{"compound": "TaCu3", "space_group": "I4/mmm", "system": "on the lattice of TaNi3", "method": "DFT-PBEsol", "DOS within ~0.2 eV of EF [states/eV per atom]": 0.637, "average band velocity magnitude at EF [10⁵ m/s]": 3.598}
{"compound": "KLi2AcAs2", "space_group": "C2/m", "method": "DFT-PBEsol", "volume per atom [Å³ per atom]": 25.2}